Simulation summary

1. C₁₂H₈B₂Br₂O₂ (P2₁/c, #14): r2SCAN+rVV10 band gap pressure coefficient -210 meV/GPa, theoretical volume deformation potential of the band gap a_V 2.86 eV, theoretical logarithmic volume derivative of the minimum direct bandgap 1.11 eV, incompressibility K 13.6 GPa
2. Sr₂ZnAl₂ (Immm, #71): DFT-r2SCAN plasma frequency 3.73 eV, root-mean-square Fermi velocity 5.47 ×10⁵ m/s, λ × ρ_0 20.6 ×10⁻¹⁶ Ω m², lowest plasma frequency ω_p 2.11 eV, highest plasma frequency ω_p in any direction 4.32 eV, figure of merit ρλ along the optimal transport axis 15.8 ×10⁻¹⁶ Ω m²
3. KFeSeS (C2): r2SCAN+rVV10 electron mass 3° off the c-axis 2.2 m₀, effective mass of electrons at an angle of 3° to the normal of the (100) plane 8.0 m₀, electron effective mass along b 12 m₀
4. VIrGa (P6̄2m, #189): DFT-r2SCAN heat of formation -0.54 eV/atom